hexagonal trinickel nitride by r2SCAN meta-GGA -> rms displacement at 298 K (Ni, c) 0.073 Å, rms displacement at 298 K (Ni, perpendicular to c) 0.074 Å, rms displacement at 298 K (N, c) 0.069 Å, rms displacement at 298 K (N, perpendicular to c) 0.070 Å